## pseudomorphic Si0.5Ge0.5/Si(001), Ge vacancy (charge 0; 4.9 Å into the Si0.5Ge0.5 from the interface; nearest its centre are Ge at 2.0 Å, Si at 2.0 Å and Ge at 2.1 Å) in a stack
PBEsol on HSE06 geometries results
remark: atoms' shifts narrowly missed their lab check; one small model of the interface
initial-state contribution to the defect-induced Ge 2p binding-energy shift of an atom 3.6 Å from the defect's center: 0.10 eV
initial-state contribution to the defect-induced Ge 2p binding-energy shift of an atom 3.8 Å from the defect's center: -0.04 eV
mean initial-state Si 2p core-electron binding energy shift (ΔCEBE) induced by the defect on 4 atoms lying 3.9 Å from its centre: -0.08 eV
initial-state contribution to the defect-induced Ge 2p binding-energy shift of an atom 3.9 Å from the defect's center: -0.07 eV
initial-state contribution to the defect-induced Si 2p binding-energy shift of an atom 4.0 Å from the defect's center: -0.09 eV
initial-state contribution to the defect-induced Ge 2p binding-energy shift of an atom 4.0 Å from the defect's center: -0.08 eV